DFT results

## AuLuOSe (space group Cmme, orthorhombic)
r2SCAN results
ρ: 10.67 g/cm^3
average distance from each atom to its closest neighbor: 2.381 angstrom
lattice constant a: 5.496 angstrom
cell length b: 5.522 angstrom
lattice parameter c: 9.577 angstrom
avg. NN distance at the Lu site (4 neighbors): 2.218 angstrom

## ScO2 (space group P-1), +1% uniaxial strain along [001]
WC results
calculated bandgap energy: 0.0 eV

## Al3InP2Sb2 (space group R3m, rhombohedral), ε_biax = +1% in the (0001) plane
PET-OMat-S (machine-learned potential) results
remark: without LO-TO splitting
highest Γ-point phonon frequency: 417 cm⁻¹

## Ti3Sn (space group Pm-3m), -1.6% biaxial strain in the (001) plane
r2SCAN+SOC results
V/N: 18 Å³/atom

## Al4GaInP6 (space group P3m1, trigonal)
PBEsol results
enthalpy of formation: -0.5 eV per atom

## AlAgZr2 (space group P4/mmm, tetragonal), ε = +1.5% along [110], all other strain components zero
r2SCAN results
lowest zone-centre optic mode frequency (negative when imaginary): 106.3 cm⁻¹

## Ga4Te3Se (space group P3m1, trigonal), under +1.5% shear between [0001] and [11-20]
HISS+SOC results
calculated bandgap energy: 1.2 eV

## cubic RbBH4 (space group F-43m)
HSE06+BSE results
binding energy of the lowest Q = 0 exciton: 1.484 eV
EX (lowest bright state): 6.088 eV
refractive index at λ = 589 nm from the Bethe–Salpeter equation: 1.666

## BiAgOSe (space group P4/nmm, tetragonal)
HSE06 results
enthalpy of formation: -0.6 eV per atom

## BiAu2In (space group Pm, monoclinic), P = 8 GPa
r2SCAN results
density of states N(E) averaged over approximately EF ± 0.2 eV: 0.345 states/eV per atom
mean carrier speed at the Fermi energy: 10.62 10⁵ m/s

## β1-AlCu3
PBEsol results
enthalpy of formation: -0.2 eV per atom
lab value: AlCu3 (phase not stated): formation enthalpy = -16.8 kcal/mol (298 K)

## D019 InTi3
r2SCAN results
enthalpy of formation: -0.2 eV per atom